Computed values

## Mg3In2O6 in Pmc21
r²SCAN results
volume: 10.9 Å³ per atom